DFT results

| compound | space group | case | method | result |
|---|---|---|---|---|
| FeCo3Ga4 | P4/mmm | Si substituting for Ga (next to 4 Co and 4 Fe), 1 in 16 | r2SCAN meta-GGA | D(E) averaged from about 0.4 eV below to about 0.4 eV above EF 0.508 states/eV per atom; spin polarisation near the Fermi level -9.60 %; M_tot per cell 16.26 μ_B; largest atomic spin magnetic moment 2.616 μ_B |
| orthorhombic AgCa2 | No. 62 | - | OFR2 | D(E) averaged from about 0.4 eV below to about 0.4 eV above EF 0.776 states/eV per atom |